At the DFT (r2SCAN) level, the (001) surface of Pr4Mn8GeSi3C4 in Pmm2 shows a surface energy γ of 1.6 J m⁻². According to diffusion Monte Carlo on cohesion (with LDA's fixed nodes, against r²SCAN), B22C4Si3 in P1, no. 1 has a change in cohesive energy on going from DFT to diffusion QMC of -0.14 eV per atom.